We ran r²SCAN+U on triclinic Cr(SeO3)F [P-1] and found that its energy of formation is -1.78 eV/atom.
When cubic LaY6Se8 [Fm-3m] is calculated with r²SCAN+rVV10, the energy of formation is -2.12 eV/atom.
When HfTaSn [I4/mmm] is calculated with r2SCAN, the energy of formation is -0.29 eV/atom.
When tetragonal CrPd5Te [P4/mmm] is calculated with r2SCAN, the energy of formation is -0.22 eV/atom.
We ran r2SCAN on monoclinic Ni6CuAl3 [P2_1/m] and found that its energy of formation is -0.41 eV/atom.
We ran r2SCAN on orthorhombic La2CePt3Sn3 [Amm2] and found that its energy of formation is -1.14 eV/atom.
When rhombohedral CuFeF6 [R-3] is calculated with r²SCAN+U, the energy of formation is -2.11 eV/atom.
When tetragonal RbAgF4 [I4/mcm] is calculated with r2SCAN, the energy of formation is -1.91 eV/atom.
When PaFe4P12 [Im-3] is calculated with r2SCAN, the energy of formation is -0.56 eV/atom.
When C8H24La2O20P4 [P-1] is calculated with r²SCAN+rVV10, the energy of formation is -1.34 eV/atom.
When orthorhombic ScRu2SiC [Cmcm] is calculated with r2SCAN, the energy of formation is -0.59 eV/atom.
We ran r2SCAN on YGa4 [Imma] and found that its energy of formation is -0.43 eV/atom.